Computed values

When a 2-atom Co cluster on bare monoclinic ZrO2(-111) (lowest form found, unreacted with the surface) is calculated with rev-vdW-DF2 (remark: the same calculation in r2SCAN+rVV10 missed its lab check), the energy per atom relative to the bulk metal is 2.45 eV and the E_bind per atom, free-atom reference (positive = stable) is 2.72 eV. When a 6-atom Ru nanocluster on the (101) face of α-cristobalite SiO₂ carrying 2.4 Me3SiO groups/nm² and 2.4 OH groups/nm² (lowest form found, unreacted with the surface) is calculated with r2SCAN+rVV10 (remark: this method missed its lab check; may include a change of the surface itself; an atom lies within the surface), the energy per atom relative to the bulk metal is 3.07 eV and the E_bind per atom, free-atom reference (positive = stable) is 3.60 eV. When Nb_3/β-Si₃N₄(0001) (bare surface) (lowest form found, unreacted with the surface) is calculated with r2SCAN+rVV10 (remark: this method missed its lab check; a much lower form may have been missed; the surface is metastable, as it has a lower form), the energy per atom relative to the bulk metal is 0.25 eV and the E_bind per atom, free-atom reference (positive = stable) is 6.51 eV. We ran PBEsol on a 6-atom Mg cluster on the bare m-HfO₂(1̄11) surface (lowest form found, unreacted with the surface) (remark: the same calculation in r2SCAN+rVV10 missed its lab check; a larger cell may hold a lower, longer shape) and found that its energy per atom relative to the bulk metal is 0.58 eV, its E_bind per atom, free-atom reference (positive = stable) is 1.14 eV, its E_frag (4 + 2 atoms, fragments adsorbed) is 0.57 eV and its E_frag (3 + 3 atoms, fragments adsorbed) is 0.10 eV.